First-principles data

compound & symmetry & system & method & remark & result & measured \\
\hline
Sc$_{2}$TeS & P6$_{3}$/mmc & - & SCAN & - & density of states within about 0.2 eV of the Fermi level 0.337 states/eV per atom & - \\
RbCdSbBr₂Cl₄ & C2, No. 5 & - & DFT-PBEsol & - & bulk modulus 13 GPa & - \\
Be$_{2}$Si & Fm-3m & - & DFT (LDA) & - & calculated band gap 0.00 eV & - \\
Lu$_{4}$S$_{3}$O$_{4}$ & Amm2 & on the lattice of Y4S3O4 & DFT (r2SCAN) & - & calculated band gap 2.23 eV & - \\
Ga$_{4}$Se$_{3}$STe$_{2}$ & Cm & - & DFT (LDA) & - & volume 26.6 Å³/atom & - \\
Ti3C & Immm & - & MS1 & - & density of states within about 0.2 eV of the Fermi level 0.894 states/eV per atom; mean Fermi velocity 2.479 10⁵ m/s & - \\
Au$_{2}$AsPSe$_{8}$ & C2 & - & DFT (r2SCAN) & - & volume 27.6 Å³/atom & - \\
hexagonal diamond Sn & - & -0.5% biaxial strain in the (0001) plane & WC & - & lowest optical phonon at the zone centre (negative if imaginary) 26.79 cm⁻¹ & - \\
B$_{3}$P$_{2}$Sb & P3m1 & -0.75% biaxial strain in the (0001) plane & hybrid DFT (HSE06) & - & calculated band gap 0.76 eV & - \\
CdHgZn$_{2}$Se$_{4}$ & P-42m & +3% shear strain between [110] and [001] & hybrid DFT (HSE06) & - & mean distance to the nearest neighbour 2.522 Å; shortest distance from Cd to its first shell of neighbours 2.637 Å; longest distance from Cd to its first shell of neighbours 2.651 Å & - \\
VMoGe$_{4}$ & C2/m & - & DFT-PBEsol & - & resistivity at 300 K 19.6 μΩ cm & - \\
HgAuBi2As2 & Pm & - & DFT (r2SCAN) & doubtful: this method may have relaxed the cell to another structure than the given one; without LO-TO splitting & highest zone-center phonon 163 cm-1 & - \\
V$_{6}$WSn & Pm-3 & - & hybrid DFT (HSE06) & without LO-TO splitting & highest zone-center phonon 292 cm-1 & - \\
AgRhGeS$_{4}$ & Imma & - & DFT-PBEsol & - & bulk modulus 100 GPa & - \\
Pb$_{2}$SeS$_{3}$ & Fmm2 & - & DFT (LDA) & doubtful: the cell and its end members may not have kept one structure & energy of mixing from PbSe2 and PbS2 in the I4/mcm structure 16.37 meV/atom & - \\
HfAuZn2 & Fm-3m & - & vdW-DF-cx & - & formation energy -0.25 eV/atom & - \\
AgAuS & P2$_{1}$/m & - & rVV10 & without LO-TO splitting & highest zone-center phonon 292 cm-1 & - \\
galena (PbS) & - & - & rVV10 & - & density 7.234 g/cm³; mean distance to the nearest neighbour 3.017 Å; lattice constant a 6.034 Å; mean distance from the Pb site to its 2 nearest neighbours 3.017 Å & density 7.5 g/cm³ (300 K), a = 5.936 Å (cubic, 299 K) \\
GaAlNAs & Cc & - & hybrid DFT (HSE06) & - & calculated band gap 2.10 eV & - \\
PoAlGaS4 & I-4 & - & optB88-vdW & - & bulk modulus 28 GPa & - \\
Cd$_{3}$SbBr$_{3}$ & Pm & - & SCAN & doubtful: it includes the strain energy of another functional's geometry & formation energy -0.71 eV/atom & - \\
Zr$_{3}$S$_{3}$SeTe$_{2}$ & Cm & +1.5% biaxial strain in the (001) plane & DFT (r2SCAN) & - & calculated band gap 0.34 eV & - \\
Ti$_{3}$W & Immm & - & DFT-PBEsol & doubtful & resistivity at 300 K 59.8 μΩ cm & - \\
CuAgTe₄O₁₀ & P1̄ & - & HLE16 & - & largest spin moment on one atom 0.001 μB & - \\